Calculations on the barium tungsten molybdenum oxide Ba2WMoO8 (I-4, #82) (at 600 kelvin) with r2SCAN meta-GGA yield a frequency at which the normalised accumulated lattice thermal conductivity reaches 50% of 44 cm-1 and a frequency at which the normalised accumulated lattice thermal conductivity reaches 90% of 184 cm-1.
With r2SCAN meta-GGA, we obtain for TiCaTeO6 (P312, #149) (at 600 kelvin) a frequency at which the normalised accumulated lattice thermal conductivity reaches 50% of 78 cm-1 and a frequency at which the normalised accumulated lattice thermal conductivity reaches 90% of 214 cm-1.